Relaxed structures from a DFT study of HCO adsorbed on Rh(111) precovered with 1.9 (Cp) per nm²

They can include metastable forms and reference structures, such as a clean host or a free molecule. Learned potentials proposed many of the starting structures, and made any amorphous part.

A slab (C16H16ORh100), relaxed in rev-vdW-DF2 with the first 50 atoms held:
133
Lattice="13.4753 0 0 -6.7377 11.67 0 0 0 22.5" pbc="T T F"
Rh 0 1.556 6
Rh 2.695 1.556 6
Rh 5.39 1.556 6
Rh 8.085 1.556 6
Rh 10.78 1.556 6
Rh -1.347 3.89 6
Rh 1.348 3.89 6
Rh 4.043 3.89 6
Rh 6.738 3.89 6
Rh 9.433 3.89 6
Rh -2.695 6.224 6
Rh 0 6.224 6
Rh 2.695 6.224 6
Rh 5.39 6.224 6
Rh 8.085 6.224 6
Rh -4.043 8.558 6
Rh -1.347 8.558 6
Rh 1.348 8.558 6
Rh 4.043 8.558 6
Rh 6.738 8.558 6
Rh -5.39 10.892 6
Rh -2.695 10.892 6
Rh 0 10.892 6
Rh 2.695 10.892 6
Rh 5.39 10.892 6
Rh 1.348 0.778 8.2
Rh 4.043 0.778 8.2
Rh 6.738 0.778 8.2
Rh 9.433 0.778 8.2
Rh 12.128 0.778 8.2
Rh 0 3.112 8.2
Rh 2.695 3.112 8.2
Rh 5.39 3.112 8.2
Rh 8.085 3.112 8.2
Rh 10.78 3.112 8.2
Rh -1.347 5.446 8.2
Rh 1.348 5.446 8.2
Rh 4.043 5.446 8.2
Rh 6.738 5.446 8.2
Rh 9.433 5.446 8.2
Rh -2.695 7.78 8.2
Rh 0 7.78 8.2
Rh 2.695 7.78 8.2
Rh 5.39 7.78 8.2
Rh 8.085 7.78 8.2
Rh -4.043 10.114 8.2
Rh -1.347 10.114 8.2
Rh 1.348 10.114 8.2
Rh 4.043 10.114 8.2
Rh 6.738 10.114 8.2
Rh 10.769 0.002 10.377
Rh -1.345 2.337 10.371
Rh 1.356 2.328 10.36
Rh 4.041 2.326 10.368
Rh 6.729 2.325 10.353
Rh 9.428 2.348 10.372
Rh -0.003 4.663 10.37
Rh 2.698 4.675 10.353
Rh 5.392 4.653 10.358
Rh 8.092 4.665 10.372
Rh 10.778 4.667 10.374
Rh -4.033 7 10.373
Rh -1.359 6.997 10.373
Rh 1.349 7.005 10.364
Rh 4.055 7.006 10.393
Rh 6.731 6.992 10.378
Rh -5.392 9.345 10.376
Rh -2.693 9.349 10.372
Rh 0.009 9.329 10.36
Rh 2.698 9.336 10.373
Rh 5.377 9.332 10.367
Rh -4.041 11.668 10.374
Rh -1.353 11.657 10.376
Rh 1.363 11.663 10.377
Rh 6.742 11.658 10.377
Rh 5.411 1.54 12.5
Rh 10.771 1.547 12.507
Rh -0.018 1.572 12.508
Rh 8.076 1.562 12.523
Rh 1.364 3.886 12.52
Rh 0.02 6.234 12.509
Rh 2.681 6.196 12.503
Rh 8.075 6.246 12.498
Rh -4.04 8.547 12.501
Rh -1.336 8.561 12.513
Rh 6.74 8.561 12.512
Rh -0.009 10.893 12.508
Rh 5.402 10.905 12.505
Rh 2.692 1.571 12.598
Rh -1.332 3.881 12.605
Rh 4.041 3.883 12.635
Rh 6.717 3.856 12.621
Rh 5.406 6.255 12.58
Rh 1.331 8.548 12.608
Rh 9.412 3.882 12.694
Rh -2.685 6.239 12.695
Rh 4.043 8.556 12.68
Rh -5.406 10.89 12.704
Rh -2.682 10.886 12.703
Rh 2.685 10.908 12.715
C 5.384 4.257 14.165
O 5.421 5.504 14.537
C 2.698 1.013 14.641
C -1.841 4.162 14.641
C 1.84 8.821 14.643
C 1.517 0.126 14.702
C 3.877 0.123 14.7
C 10.266 3.604 14.704
C 9.316 4.681 14.73
C -2.002 5.63 14.694
C -3.404 5.95 14.727
C 3.197 8.235 14.689
C 4.164 9.297 14.726
C 2.026 10.287 14.713
C -4.781 10.427 14.736
C -3.303 10.425 14.736
C 3.433 10.581 14.739
H 5.372 3.515 14.994
H 3.398 7.22 15.037
H 0.55 0.469 15.073
H 4.846 0.462 15.071
H 10.059 2.6 15.08
H 8.303 4.61 15.129
H -1.213 6.287 15.065
H -3.822 6.873 15.133
H 5.176 9.192 15.12
H -5.364 9.599 15.144
H -2.719 9.598 15.143
H 1.252 10.956 15.094
H 3.869 11.494 15.148
H 2.697 1.964 15.185
H -1.027 3.68 15.194
H 1.022 8.347 15.197

A slab (C16H16ORh100), relaxed in rev-vdW-DF2 with the first 50 atoms held:
133
Lattice="13.4753 0 0 -6.7377 11.67 0 0 0 22.5" pbc="T T F"
Rh 0 1.556 6
Rh 2.695 1.556 6
Rh 5.39 1.556 6
Rh 8.085 1.556 6
Rh 10.78 1.556 6
Rh -1.347 3.89 6
Rh 1.348 3.89 6
Rh 4.043 3.89 6
Rh 6.738 3.89 6
Rh 9.433 3.89 6
Rh -2.695 6.224 6
Rh 0 6.224 6
Rh 2.695 6.224 6
Rh 5.39 6.224 6
Rh 8.085 6.224 6
Rh -4.043 8.558 6
Rh -1.347 8.558 6
Rh 1.348 8.558 6
Rh 4.043 8.558 6
Rh 6.738 8.558 6
Rh -5.39 10.892 6
Rh -2.695 10.892 6
Rh 0 10.892 6
Rh 2.695 10.892 6
Rh 5.39 10.892 6
Rh 1.348 0.778 8.2
Rh 4.043 0.778 8.2
Rh 6.738 0.778 8.2
Rh 9.433 0.778 8.2
Rh 12.128 0.778 8.2
Rh 0 3.112 8.2
Rh 2.695 3.112 8.2
Rh 5.39 3.112 8.2
Rh 8.085 3.112 8.2
Rh 10.78 3.112 8.2
Rh -1.347 5.446 8.2
Rh 1.348 5.446 8.2
Rh 4.043 5.446 8.2
Rh 6.738 5.446 8.2
Rh 9.433 5.446 8.2
Rh -2.695 7.78 8.2
Rh 0 7.78 8.2
Rh 2.695 7.78 8.2
Rh 5.39 7.78 8.2
Rh 8.085 7.78 8.2
Rh -4.043 10.114 8.2
Rh -1.347 10.114 8.2
Rh 1.348 10.114 8.2
Rh 4.043 10.114 8.2
Rh 6.738 10.114 8.2
Rh -0.003 0.013 10.367
Rh 2.7 0.01 10.381
Rh 8.079 0.004 10.38
Rh 1.347 2.333 10.367
Rh 4.032 2.324 10.372
Rh 6.742 2.341 10.371
Rh 9.442 2.336 10.398
Rh 12.122 2.324 10.384
Rh 5.397 4.649 10.376
Rh 0.009 4.667 10.375
Rh 2.681 4.659 10.375
Rh 8.088 4.665 10.371
Rh 10.775 4.657 10.382
Rh -1.352 7.004 10.367
Rh 1.345 7.013 10.371
Rh 4.044 6.994 10.354
Rh 6.745 6.994 10.361
Rh 9.429 6.996 10.36
Rh -5.389 9.344 10.356
Rh -2.686 9.333 10.364
Rh 0.006 9.339 10.372
Rh 2.682 9.331 10.379
Rh 5.382 9.334 10.354
Rh -1.329 11.665 10.375
Rh 4.037 11.659 10.358
Rh 5.389 1.554 12.511
Rh 8.07 1.552 12.502
Rh -1.354 3.918 12.509
Rh 4.056 3.898 12.505
Rh -2.682 6.247 12.511
Rh 0.006 6.21 12.508
Rh 2.703 6.231 12.516
Rh 5.368 6.235 12.506
Rh 4.055 8.518 12.51
Rh -4.05 8.56 12.519
Rh 6.736 8.568 12.521
Rh -5.401 10.856 12.511
Rh -2.707 10.898 12.506
Rh 0.011 1.559 12.571
Rh 10.793 1.591 12.573
Rh 8.075 6.254 12.598
Rh -1.372 8.554 12.599
Rh 2.736 10.889 12.602
Rh 5.396 10.866 12.622
Rh 2.704 1.541 12.699
Rh 1.354 3.907 12.704
Rh 6.719 3.895 12.703
Rh 9.441 3.91 12.696
Rh 1.355 8.539 12.7
Rh 0.005 10.902 12.702
C 4.09 11.258 14.155
O 10.76 0.831 14.537
C 0.461 1.815 14.628
C 8.051 5.704 14.639
C -0.922 8.848 14.639
C 1.817 1.237 14.697
C 2.782 2.301 14.738
C 0.639 3.279 14.696
C 7.359 3.436 14.737
C 8.836 3.463 14.736
C 2.044 3.583 14.738
C 6.888 4.793 14.701
C 9.246 4.839 14.7
C 0.413 8.223 14.7
C 1.415 9.249 14.747
C -0.689 10.308 14.703
C 0.726 10.558 14.744
H 4.098 10.513 14.982
H 2.001 0.224 15.06
H -0.383 1.336 15.136
H 3.789 2.211 15.149
H 6.794 2.594 15.143
H 9.441 2.642 15.123
H -0.146 3.943 15.062
H 5.914 5.117 15.074
H 10.211 5.201 15.06
H 0.566 7.202 15.054
H -1.446 11 15.077
H 2.469 4.499 15.151
H 8.031 6.658 15.178
H -1.765 8.402 15.176
H 2.409 9.11 15.172
H 1.186 11.458 15.156

A slab (C16H16ORh100), relaxed in rev-vdW-DF2 with the first 50 atoms held:
133
Lattice="13.4753 0 0 -6.7377 11.67 0 0 0 22.5" pbc="T T F"
Rh 0 1.556 6
Rh 2.695 1.556 6
Rh 5.39 1.556 6
Rh 8.085 1.556 6
Rh 10.78 1.556 6
Rh -1.347 3.89 6
Rh 1.348 3.89 6
Rh 4.043 3.89 6
Rh 6.738 3.89 6
Rh 9.433 3.89 6
Rh -2.695 6.224 6
Rh 0 6.224 6
Rh 2.695 6.224 6
Rh 5.39 6.224 6
Rh 8.085 6.224 6
Rh -4.043 8.558 6
Rh -1.347 8.558 6
Rh 1.348 8.558 6
Rh 4.043 8.558 6
Rh 6.738 8.558 6
Rh -5.39 10.892 6
Rh -2.695 10.892 6
Rh 0 10.892 6
Rh 2.695 10.892 6
Rh 5.39 10.892 6
Rh 1.348 0.778 8.2
Rh 4.043 0.778 8.2
Rh 6.738 0.778 8.2
Rh 9.433 0.778 8.2
Rh 12.128 0.778 8.2
Rh 0 3.112 8.2
Rh 2.695 3.112 8.2
Rh 5.39 3.112 8.2
Rh 8.085 3.112 8.2
Rh 10.78 3.112 8.2
Rh -1.347 5.446 8.2
Rh 1.348 5.446 8.2
Rh 4.043 5.446 8.2
Rh 6.738 5.446 8.2
Rh 9.433 5.446 8.2
Rh -2.695 7.78 8.2
Rh 0 7.78 8.2
Rh 2.695 7.78 8.2
Rh 5.39 7.78 8.2
Rh 8.085 7.78 8.2
Rh -4.043 10.114 8.2
Rh -1.347 10.114 8.2
Rh 1.348 10.114 8.2
Rh 4.043 10.114 8.2
Rh 6.738 10.114 8.2
Rh 0.007 0.002 10.365
Rh 1.351 2.347 10.372
Rh 4.05 2.326 10.354
Rh 6.741 2.325 10.364
Rh 9.425 2.328 10.361
Rh 12.124 2.337 10.371
Rh -2.69 4.663 10.367
Rh 0.003 4.667 10.375
Rh 2.689 4.665 10.371
Rh 5.392 4.655 10.358
Rh 8.084 4.678 10.357
Rh -4.043 7.009 10.374
Rh -1.332 6.997 10.372
Rh 1.339 7.001 10.373
Rh 4.05 6.991 10.375
Rh 6.727 7.008 10.395
Rh -5.389 9.333 10.373
Rh -2.707 9.323 10.373
Rh -0.002 9.348 10.37
Rh 2.696 9.347 10.376
Rh 5.404 9.33 10.368
Rh -4.047 11.665 10.368
Rh -1.341 11.654 10.372
Rh 1.35 11.666 10.373
Rh 4.039 11.662 10.38
Rh 0.005 1.534 12.509
Rh 5.365 1.536 12.496
Rh 2.703 1.555 12.522
Rh 10.797 1.572 12.511
Rh 9.414 3.887 12.522
Rh -2.708 6.226 12.504
Rh 2.704 6.245 12.499
Rh 8.095 6.2 12.501
Rh 1.343 8.548 12.503
Rh -1.351 8.554 12.513
Rh 4.04 8.56 12.512
Rh -2.683 10.892 12.507
Rh 5.378 10.902 12.507
Rh 8.086 1.571 12.594
Rh -1.368 3.881 12.613
Rh 4.057 3.853 12.617
Rh 6.736 3.88 12.628
Rh 5.37 6.254 12.58
Rh -5.384 10.914 12.61
Rh 1.363 3.876 12.685
Rh -0.006 6.237 12.699
Rh -4.028 8.557 12.7
Rh 6.728 8.566 12.696
Rh -0.012 10.883 12.709
Rh 2.709 10.893 12.702
C 5.399 4.241 14.159
O 5.349 5.487 14.534
C 8.073 1.018 14.639
C -0.854 4.177 14.645
C -5.37 10.347 14.645
C 6.903 0.116 14.703
C 9.263 0.144 14.7
C 0.502 3.594 14.7
C 1.473 4.652 14.725
C -0.667 5.643 14.702
C 0.741 5.936 14.725
C -4.659 8.083 14.734
C 7.339 8.099 14.733
C -4.2 9.444 14.703
C 6.916 9.471 14.704
C 0.624 10.423 14.739
C 2.102 10.441 14.739
H 5.405 3.498 14.987
H 5.931 0.445 15.075
H 10.229 0.499 15.064
H 0.689 2.583 15.066
H 2.485 4.56 15.121
H -1.437 6.314 15.084
H 1.18 6.85 15.128
H -4.09 7.242 15.134
H 6.743 7.269 15.115
H 0.051 9.589 15.149
H 2.696 9.621 15.147
H -3.229 9.774 15.078
H 5.95 9.822 15.071
H 8.063 1.971 15.18
H -1.676 3.709 15.198
H -5.357 11.293 15.198

A slab (C16H16ORh100), relaxed in rev-vdW-DF2 with the first 50 atoms held:
133
Lattice="13.4753 0 0 -6.7377 11.67 0 0 0 22.5" pbc="T T F"
Rh 0 1.556 6
Rh 2.695 1.556 6
Rh 5.39 1.556 6
Rh 8.085 1.556 6
Rh 10.78 1.556 6
Rh -1.347 3.89 6
Rh 1.348 3.89 6
Rh 4.043 3.89 6
Rh 6.738 3.89 6
Rh 9.433 3.89 6
Rh -2.695 6.224 6
Rh 0 6.224 6
Rh 2.695 6.224 6
Rh 5.39 6.224 6
Rh 8.085 6.224 6
Rh -4.043 8.558 6
Rh -1.347 8.558 6
Rh 1.348 8.558 6
Rh 4.043 8.558 6
Rh 6.738 8.558 6
Rh -5.39 10.892 6
Rh -2.695 10.892 6
Rh 0 10.892 6
Rh 2.695 10.892 6
Rh 5.39 10.892 6
Rh 1.348 0.778 8.2
Rh 4.043 0.778 8.2
Rh 6.738 0.778 8.2
Rh 9.433 0.778 8.2
Rh 12.128 0.778 8.2
Rh 0 3.112 8.2
Rh 2.695 3.112 8.2
Rh 5.39 3.112 8.2
Rh 8.085 3.112 8.2
Rh 10.78 3.112 8.2
Rh -1.347 5.446 8.2
Rh 1.348 5.446 8.2
Rh 4.043 5.446 8.2
Rh 6.738 5.446 8.2
Rh 9.433 5.446 8.2
Rh -2.695 7.78 8.2
Rh 0 7.78 8.2
Rh 2.695 7.78 8.2
Rh 5.39 7.78 8.2
Rh 8.085 7.78 8.2
Rh -4.043 10.114 8.2
Rh -1.347 10.114 8.2
Rh 1.348 10.114 8.2
Rh 4.043 10.114 8.2
Rh 6.738 10.114 8.2
Rh 0.006 0.003 10.364
Rh 1.348 2.342 10.361
Rh 4.05 2.327 10.356
Rh 6.739 2.325 10.365
Rh 9.424 2.328 10.361
Rh 12.119 2.342 10.381
Rh -2.685 4.658 10.377
Rh 0.001 4.668 10.373
Rh 2.692 4.668 10.365
Rh 5.392 4.656 10.359
Rh 8.085 4.678 10.356
Rh -4.042 7.009 10.376
Rh -1.333 6.994 10.37
Rh 1.339 7.003 10.376
Rh 4.051 6.991 10.374
Rh 6.727 7.009 10.394
Rh -5.39 9.333 10.373
Rh -2.705 9.322 10.373
Rh -0.002 9.348 10.37
Rh 2.698 9.347 10.376
Rh 5.403 9.33 10.369
Rh -4.047 11.665 10.368
Rh -1.342 11.655 10.374
Rh 1.349 11.665 10.373
Rh 4.038 11.662 10.38
Rh 0.001 1.533 12.509
Rh 5.361 1.538 12.497
Rh 2.695 1.56 12.524
Rh 10.788 1.566 12.511
Rh 9.404 3.881 12.52
Rh -2.71 6.225 12.503
Rh 2.704 6.248 12.502
Rh 8.094 6.199 12.501
Rh 1.343 8.546 12.506
Rh -1.351 8.554 12.511
Rh 4.04 8.561 12.512
Rh -2.685 10.892 12.506
Rh 5.376 10.9 12.506
Rh 8.083 1.569 12.596
Rh 1.368 3.877 12.584
Rh 4.044 3.861 12.632
Rh 6.732 3.877 12.626
Rh 5.368 6.253 12.581
Rh -5.387 10.917 12.608
Rh -1.361 3.877 12.704
Rh 0.007 6.235 12.698
Rh -4.027 8.558 12.698
Rh 6.729 8.564 12.698
Rh -0.016 10.883 12.707
Rh 2.705 10.891 12.704
C 5.391 4.245 14.162
O 5.375 5.493 14.534
C 8.07 1.015 14.641
C 0.901 4.164 14.631
C -5.379 10.352 14.643
C 6.897 0.118 14.702
C 9.257 0.136 14.703
C -0.456 3.581 14.696
C -1.425 4.642 14.738
C 0.716 5.63 14.692
C -0.691 5.925 14.734
C -4.646 8.095 14.734
C 7.352 8.097 14.734
C -4.2 9.46 14.7
C 6.916 9.465 14.704
C 0.612 10.423 14.738
C 2.09 10.434 14.74
H 5.394 3.504 14.992
H 5.926 0.451 15.073
H 10.223 0.486 15.07
H -0.637 2.57 15.066
H -2.431 4.545 15.15
H 1.498 6.298 15.061
H -1.119 6.841 15.145
H -4.068 7.262 15.138
H 6.764 7.262 15.118
H 0.037 9.591 15.148
H 2.679 9.61 15.147
H -3.232 9.801 15.072
H 5.947 9.806 15.073
H 8.063 1.967 15.183
H 1.729 3.694 15.173
H -5.374 11.301 15.191
